Calculated properties

amorphous oxide of Ga and Zn in the atomic ratio 1:1, O atom (neighbours Ga at 1.88 Å (which has 4 O), Ga at 1.92 Å (4 O), Ga at 1.98 Å (4 O); 1.92 Å from the defect) at an O vacancy (charge +2; the missing O was bonded to 2 Ga and 2 Zn; nearest metals Ga at 1.8 Å, Ga at 2.4 Å, Zn at 2.5 Å, Zn at 2.8 Å and Zn at 2.8 Å)
functional: LAK on r2SCAN geometries
remark: such values missed their lab check; a learned potential made the glass; includes a lasting rearrangement of the glass
oxygen-17 quadrupolar coupling C_Q: 5.81 MHz
asymmetry parameter η of the electric field gradient tensor: 0.30

InGaZnO4 in the amorphous phase, O atom (bonded to 1 In, 1 Ga and 2 Zn; 3.17 Å from the defect) at an O vacancy (charge +2; the missing O was bonded to 2 In, 1 Ga and 1 Zn; nearest metals Zn at 2.5 Å, In at 2.5 Å, Ga at 2.7 Å, In at 2.8 Å and Zn at 3.1 Å)
functional: LAK on r2SCAN geometries
remark: such values missed their lab check; a learned potential made the glass
oxygen-17 quadrupolar coupling C_Q: 3.23 MHz

amorphous InGaZnO_x (In/Ga/Zn molar ratio 1/1/2), O atom (bonded to 4 Zn; 3.31 Å from the defect) at an O vacancy (charge 0; the missing O was bonded to 1 Ga and 2 Zn; nearest metals Ga at 1.5 Å, Zn at 1.6 Å, Zn at 1.7 Å, Zn at 3.2 Å and Ga at 3.3 Å)
functional: r2SCAN
remark: such values missed their lab check; a learned potential made the glass
oxygen-17 quadrupolar coupling C_Q: -1.55 MHz
asymmetry parameter η of the electric field gradient tensor: 0.22

amorphous InGaZnO_x (In/Ga/Zn molar ratio 1/3/2), O atom (bonded to 1 In and 3 Zn; 2.99 Å from the defect) at an O vacancy (charge 0; the missing O was bonded to 1 In, 1 Ga and 1 Zn; nearest metals Ga at 1.4 Å, Zn at 1.6 Å, In at 2.4 Å, Ga at 3.1 Å and In at 3.4 Å)
functional: HSE06 on r2SCAN geometries
remark: such values missed their lab check; a learned potential made the glass
oxygen-17 quadrupolar coupling C_Q: -2.07 MHz

Ga2O3 in the amorphous phase, O atom (bonded to 3 Ga at 1.83 to 1.85 Å), quenched sample no. 3, free of defects
functional: LAK on r2SCAN geometries
remark: such values missed their lab check; a learned potential made the glass
oxygen-17 quadrupolar coupling C_Q: 4.78 MHz

amorphous InGaZnO_x (In/Ga/Zn molar ratio 4/1/1), O atom (bonded to 2 In and 1 Zn; 3.11 Å from the defect) at an O vacancy (charge +2; the missing O was bonded to 2 In and 2 Zn; nearest metals In at 2.0 Å, Zn at 2.4 Å, In at 2.7 Å, Zn at 2.8 Å and In at 3.4 Å)
functional: r2SCAN
remark: such values missed their lab check; a learned potential made the glass; includes a lasting rearrangement of the glass
oxygen-17 quadrupolar coupling C_Q: 6.72 MHz
asymmetry parameter η of the electric field gradient tensor: 0.36

amorphous oxide of In and Ga in the atomic ratio 1:2, O atom (bonded to 2 In and 1 Ga; to 2 In and 2 Ga without the defect; 2.31 Å from the defect) at an O vacancy holding two H (charge +2; as one H on metal and a hydroxyl; the missing O was bonded to 1 In and 2 Ga; nearest metals Ga at 1.8 Å, In at 2.1 Å, Ga at 2.2 Å, In at 3.3 Å and Ga at 3.6 Å)
functional: HSE06 on r2SCAN geometries
remark: such values missed their lab check; a learned potential made the glass; the structure isn't a minimum in HSE06
oxygen-17 quadrupolar coupling C_Q: 5.37 MHz

amorphous InGaZnO_x (In/Ga/Zn molar ratio 10/1/1), O atom (bonded to 3 In and 1 Ga at 1.84 to 2.28 Å), quenched sample no. 2, free of defects
functional: r2SCAN
remark: such values missed their lab check; a learned potential made the glass
oxygen-17 quadrupolar coupling C_Q: 1.97 MHz
asymmetry parameter η of the electric field gradient tensor: 0.64